Computed values

Cu2GaAlO4 (C2/m) by PBEsol → electron effective mass 0.53 m_e
Mo1 S3 Se1 W1 (P3m1), -1.2% (0001) biaxial strain by LDA → theoretical band gap 0.9 eV
Ge1 N8 Si5 (R-3m), +1.5% (0001) biaxial strain by PBEsol → volume 9 Å³/atom
Be1 Pb1 S1 Se1 (R3m) by PBEsol (remark: doubtful) → electron effective mass 0.51 m_e
HfTiWN3 (P3m1) by PET-MAD-S 1.6 (machine-learned potential) (remark: doubtful: it relaxed to a cell whose proportions differ from the given one's by over 8%) → volume 11 Å³/atom
hafnium aluminum nitride (Hf4AlN3) (P63/mmc) by PBEsol → formation energy -1.6 eV/atom
Ag2CuSn (Pmm2) by PBE → density of states within about 0.2 eV of the Fermi level 0.287 states/eV per atom
Bi2 Se1 Te2, 2D sheet by PBE (remark: doubtful) → ionization potential 5.9 eV
thallium bismuth chloride (TlBiCl4) (Cmmm) by PET-OMAD-S (machine-learned potential) → volume 34 Å³/atom
indium gallium aluminum nitride (In2GaAl3N6) (P31m), +1.2% uniaxial deformation along [0001] by PBE → theoretical smallest direct gap 1.320 eV
Li3 P1 S4 (I-42m), +1.5% (110) biaxial strain by GW (G0W0@PBEsol) → theoretical smallest direct gap 4.539 eV
InGaAl2As2Sb2 (C2) by PBE → energy relative to the Fmm2 order -0.489 meV/atom